First-principles data

Within r²SCAN+SOC, A15 Ti3Ir (Pm-3n) is found to have a density of states within about 0.2 eV of the Fermi level of 1.250 states/eV per atom.
Within r2SCAN, Hf3Cr2C4N (R3m) is found to have a density of states within about 0.2 eV of the Fermi level of 0.293 states/eV per atom, a spin polarisation near the Fermi level of 66.44 % and a largest spin moment on one atom of 2.477 μB.
Within MS1, C₅Mo₂Si₂Ti (P3m1) is found to have a density of states within about 0.2 eV of the Fermi level of 0.512 states/eV per atom.
Ni₄SbSn (P4mm) was studied in MS-PBEl, where its density of states within about 0.2 eV of the Fermi level equals 0.672 states/eV per atom.
Within SCAN, rock-salt tantalum carbide (Fm3̄m) is found to have a density of states within about 0.2 eV of the Fermi level of 0.298 states/eV per atom and a mean Fermi velocity of 10.04 10⁵ m/s.
Al₅CoCu₄ (C2/m) was studied in LDA, where its density of states within about 0.2 eV of the Fermi level equals 0.332 states/eV per atom.
Within r2SCAN, Ru3AlCo3 (R3m) (-1.2% uniaxial strain along [0001]) (remark: not the ground state) is found to have a density of states within about 0.2 eV of the Fermi level of 0.787 states/eV per atom, a spin polarisation near the Fermi level of -23.23 % and a largest spin moment on one atom of 2.093 μB.
CuAl2-type dimolybdenum boride (+1% (001) biaxial strain) was studied in LDA, where its density of states within about 0.2 eV of the Fermi level equals 0.746 states/eV per atom.
C₃Ge₃Sn₄ (R3m) (at p = 10 GPa) was studied in r2SCAN, where its density of states within about 0.2 eV of the Fermi level equals 0.246 states/eV per atom.
BaMn₂NP (Cmcm) (at p = 10 GPa) was studied in vdW-DF-cx (remark: not the ground state), where its density of states within about 0.2 eV of the Fermi level equals 0.781 states/eV per atom, its spin polarisation near the Fermi level equals -12.38 % and its largest spin moment on one atom equals 0.793 μB.
Within HSE06, Au₂GaMn (Fm3̄m) is found to have a density of states within about 0.2 eV of the Fermi level of 0.268 states/eV per atom, a spin polarisation near the Fermi level of -18.58 % and a largest spin moment on one atom of 4.327 μB.
KSe₆U₂ (Immm) was studied in r2SCAN, where its density of states within about 0.2 eV of the Fermi level equals 0.223 states/eV per atom, its spin polarisation near the Fermi level equals 61.16 % and its largest spin moment on one atom equals 2.020 μB.